Simulation summary

formula & space group & functional & result \\
\hline
hexagonal WOs3 & P63/mmc, hexagonal & r²SCAN & mean atoms-in-molecules (AIM) basin volume for W 12.3 Å3; mean atoms-in-molecules (AIM) basin volume for Os 15.2 Å3 \\
cubic Sr2MnAlO6 & Fm-3m, cubic & r2SCAN+U & mean atoms-in-molecules (AIM) basin volume for Sr 14.6 Å3; mean atoms-in-molecules (AIM) basin volume for Mn 6.4 Å3; mean atoms-in-molecules (AIM) basin volume for Al 3.1 Å3; mean atoms-in-molecules (AIM) basin volume for O 11.8 Å3 \\
orthorhombic Y4Au10Cd3 & Cmce, orthorhombic & r²SCAN & mean atoms-in-molecules (AIM) basin volume for Y 14.8 Å3; mean atoms-in-molecules (AIM) basin volume for Au 23.6 Å3; mean atoms-in-molecules (AIM) basin volume for Cd 17.6 Å3 \\
rhombohedral ordered Cs0.5K0.375Na0.125Br & R-3m, rhombohedral & r2SCAN+rVV10 & mean atoms-in-molecules (AIM) basin volume for Cs 40.0 Å3; mean atoms-in-molecules (AIM) basin volume for K 22.1 Å3; mean atoms-in-molecules (AIM) basin volume for Na 11.2 Å3; mean atoms-in-molecules (AIM) basin volume for Br 47.8 Å3 \\
Sc2Mo4Ni3C3 & C2/c & r²SCAN & mean atoms-in-molecules (AIM) basin volume for Sc 10.5 Å3; mean atoms-in-molecules (AIM) basin volume for Mo 13.6 Å3; mean atoms-in-molecules (AIM) basin volume for Ni 15.9 Å3; mean atoms-in-molecules (AIM) basin volume for C 10.5 Å3 \\
FeTaO4 & Pna21 & r2SCAN+U & mean atoms-in-molecules (AIM) basin volume for Fe 7.7 Å3; mean atoms-in-molecules (AIM) basin volume for Ta 9.0 Å3; mean atoms-in-molecules (AIM) basin volume for O 12.2 Å3 \\
orthorhombic TlH2AsO4 (thallium dihydrogen arsenate) & Fdd2, orthorhombic & r²SCAN & mean atoms-in-molecules (AIM) basin volume for Tl 31.0 Å3; mean atoms-in-molecules (AIM) basin volume for H 1.3 Å3; mean atoms-in-molecules (AIM) basin volume for As 8.2 Å3; mean atoms-in-molecules (AIM) basin volume for O 17.7 Å3 \\
tetragonal VMoPd4 & P4/mmm, tetragonal & r²SCAN & mean atoms-in-molecules (AIM) basin volume for V 10.3 Å3; mean atoms-in-molecules (AIM) basin volume for Mo 13.7 Å3; mean atoms-in-molecules (AIM) basin volume for Pd 16.1 Å3 \\
trigonal CsGaHfCl6 & P-31c, trigonal & r2SCAN+rVV10 & mean atoms-in-molecules (AIM) basin volume for Cs 39.5 Å3; mean atoms-in-molecules (AIM) basin volume for Ga 23.7 Å3; mean atoms-in-molecules (AIM) basin volume for Hf 11.5 Å3; mean atoms-in-molecules (AIM) basin volume for Cl 34.3 Å3 \\
rhombohedral CoPd2Sn4 & R-3m, rhombohedral & r²SCAN & mean atoms-in-molecules (AIM) basin volume for Co 14.2 Å3; mean atoms-in-molecules (AIM) basin volume for Pd 20.4 Å3; mean atoms-in-molecules (AIM) basin volume for Sn 21.8 Å3 \\
Hf2ZrB6 & P6/mmm & r²SCAN & mean atoms-in-molecules (AIM) basin volume for Hf 11.6 Å3; mean atoms-in-molecules (AIM) basin volume for Zr 11.6 Å3; mean atoms-in-molecules (AIM) basin volume for B 9.2 Å3 \\
orthorhombic Ba4FeGa2S6F4 & Pnma, orthorhombic & r²SCAN & mean atoms-in-molecules (AIM) basin volume for Ba 24.6 Å3; mean atoms-in-molecules (AIM) basin volume for Fe 11.8 Å3; mean atoms-in-molecules (AIM) basin volume for Ga 12.0 Å3; mean atoms-in-molecules (AIM) basin volume for S 28.7 Å3; mean atoms-in-molecules (AIM) basin volume for F 15.0 Å3 \\